Simulation summary

PET-OMat-S (machine-learned potential) predicts that the Sr6Rh2Ag(10-10) surface [P-31m] (film thickness 12.7 Å) has a surface energy per unit area of 0.44 J/m^2. SOGGA gives the ordered Hf0.2Zr0.8Zn(110) surface [P4/mmm] (film thickness 9.3 Å) (remark: doubtful: it includes the strain energy of another functional's geometry) a surface energy per unit area of 2.03 J/m^2.